When GaAlNP in #17 is calculated with GGA-PBEsol, the vt (polycrystal) is 4.018 km/s and the Debye temperature from elastic constants is 539.4 K.

When HgZnCd2SSe3 in Cm is calculated with SevenNet-0 (machine-learned potential), the vt (polycrystal) is 1.563 km/s and the Debye temperature from elastic constants is 173.7 K.